{"formula": "c-Si", "case": "substitutional Y (YSi), charge 0, spin 1/2, about C1 symmetry, nucleus: Si with 4 Si at 2.35 to 2.36 Å, 5.33 Å from the atom with the most spin", "xc": "DD-PBE0 on HSE06 geometries", "remark": "sensitive to the k-mesh", "spin density integrated over the atom's Voronoi cell [electrons]": 0.024}